Computed values

a mean-field microkinetic model on RPBE//rev-vdW-DF2 (worse than guessing on published processes) run on thermal Ru ALD (Ru(cymene)(CHD) + O3) on Ru(10-11), doses: 10 Pa for 2 s then 100 Pa for 10 s, with 5 s purges, chd: 1,3-cyclohexadiene, cymene: p-cymene (remark: this model missed its lab check; the model has no sink for the precursor's carbon, so any that stays limits growth; saturation is unsure, as dense layers rebuild the surface; no growth of Ru, with solid RuO2 favoured; that may be false, as this functional puts deposition too far uphill) finished: net GPC (Ru, 100 °C) = 0.00 atoms/nm², net GPC (Ru, 200 °C) = 0.00 atoms/nm²